First-principles data

Boltzmann equation in PET-MAD, on a structure that the potential relaxed and DFT didn't gives MgRh$_{2}$O$_{4}$ (space group Fd$\bar{3}$m, no. 227) (temperature: 300) a share of the lattice thermal conductivity that is tunnelling between modes at 300 K by the Boltzmann equation in a learned potential of 1.02 %, a share of the heat-carrying phonons' scattering that is by four-phonon collisions at 300 K by the Boltzmann equation in a learned potential of 2.8 %, a free path beyond which half of the heat is carried at 300 K by the Boltzmann equation in a learned potential of 179.1 nm, a lattice thermal conductivity along a at 300 K by the Boltzmann equation in a learned potential of 52.47 W/(m K), a lattice thermal conductivity along b at 300 K by the Boltzmann equation in a learned potential of 52.47 W/(m K) and a lattice thermal conductivity along c at 300 K by the Boltzmann equation in a learned potential of 52.47 W/(m K).

the bands' velocities (r2SCAN, with PBEsol's spin-orbit correction) gives ScZr$_{2}$Sb (space group Cmcm, no. 63) a plasma energy in r2SCAN, with any correction for spin-orbit coupling of 2.62 eV.

r²SCAN predicts that a (10$\bar{1}$1)-oriented surface of LaMg$_{3}$Ga$_{2}$ (space group P6/mmm, no. 191) has a work function of 3.81 eV.

r2SCAN+rVV10 predicts that Y$_{2}$PdSe (space group Cmcm, no. 63) has a shear modulus of 37 GPa and a Young's modulus of 97 GPa.

Boltzmann equation in the hybrid HSE06, with O's mass set to 64 gives Si$_{2}$ON$_{2}$ (space group Cmc2$_{1}$, no. 36) (temperature: 300, mass of: O, mass: 64.0) a share of the lattice thermal conductivity that is tunnelling between modes at 300 K by the Boltzmann equation in HSE06, with one element's mass changed of 0.23 %, a share of the heat-carrying phonons' scattering that is by four-phonon collisions at 300 K by the Boltzmann equation in HSE06, with one element's mass changed of 9.0 %, a free path beyond which half of the heat is carried at 300 K by the Boltzmann equation in HSE06, with one element's mass changed of 126.8 nm, a lattice thermal conductivity along a at 300 K by the Boltzmann equation in HSE06, with one element's mass changed of 61.32 W/(m K), a lattice thermal conductivity along b at 300 K by the Boltzmann equation in HSE06, with one element's mass changed of 80.31 W/(m K) and a lattice thermal conductivity along c at 300 K by the Boltzmann equation in HSE06, with one element's mass changed of 84.52 W/(m K).

r²SCAN gives Ag$_{6}$Zn$_{7}$ (space group I4/mmm, no. 139) a density of 9.18 g/cm³, an energy above competing phases of 23 meV/atom, a cohesive energy of 2.14 eV/atom and a states at Fermi level of 0.24 per eV per atom.

r2SCAN+rVV10 predicts that MgBe$_{2}$Se$_{3}$ (space group Cc, no. 9) has a lattice thermal conductivity along a at 300 K by the Boltzmann equation in r2SCAN of 20.25 W/(m K), a lattice thermal conductivity along b at 300 K by the Boltzmann equation in r2SCAN of 18.92 W/(m K), a lattice thermal conductivity along c at 300 K by the Boltzmann equation in r2SCAN of 19.62 W/(m K), a free path beyond which half of the heat is carried at 300 K by the Boltzmann equation in r2SCAN of 150.0 nm, a mean lattice thermal conductivity with one isotope of each element at 300 K by the Boltzmann equation in r2SCAN of 21.80 W/(m K) and a share of the heat-carrying phonons' scattering that is by four-phonon collisions at 300 K by the Boltzmann equation in r2SCAN of 6.7 %.

r2SCAN+rVV10 gives the (310) surface of Pb3Tb14Se24 (space group C2) a surface energy of 0.74 J/m².

GGA-PBEsol gives Ag$_{2}$CdSiTe$_{4}$ (space group I$\bar{4}$2m, no. 121) (temperature: 300) a lattice thermal conductivity along c at 300 K by the Boltzmann equation in PBEsol of 1.10 W/(m K).

r²SCAN gives Sr$_{3}$AlAs$_{3}$ (space group Cmce, no. 64) a bulk modulus of 46 GPa.

r²SCAN gives a (001)-oriented surface of C-type AlP$_{3}$O$_{9}$ (remark: may be polar) a surface energy of 1.42 J/m².

r²SCAN predicts that Ca$_{2}$Zn$_{3}$Al$_{6}$ (space group P$\bar{6}$2m, no. 189) has a product of λ and the phonons' mean square energy in r2SCAN, with any correction for spin-orbit coupling of 197 meV² and a logarithmic mean energy of the phonons that couple in r2SCAN, with any correction for spin-orbit coupling of 21.1 meV.

r²SCAN gives a (010)-oriented surface of Tb$_{5}$AsSe$_{5}$ (space group C2/m, no. 12) a work function of 3.07 eV.

AMSET without the carriers' screening of phonons (r2SCAN's bands fitted to HSE06's, with spin-orbit coupling) gives MgZn3S4 (space group P-43m) a mobility of electrons at 900 K by AMSET of 39 cm²/(V s), a peak power factor with electrons at 900 K by AMSET of 4.1 μW/(cm K²), a Seebeck coefficient with 10¹⁹ electrons per cm³ at 900 K by AMSET of -247 μV/K, a peak figure of merit with electrons at 900 K for an assumed lattice of 0.29, a mobility of electrons at 900 K by AMSET along the second-best axis of 39 cm²/(V s) and a rate at which polar phonons scatter electrons in the pure crystal at 900 K of 174.7 per ps.

r2SCAN+U predicts that Ba$_{2}$Mn$_{2}$O$_{5}$ (space group Ama2, no. 40) has a density of 5.82 g/cm³ and an energy above competing phases of -15 meV/atom.

r²SCAN gives KNa3Hf2O6 (space group P63/mcm) a shear modulus of 26 GPa and a Young's modulus of 70 GPa.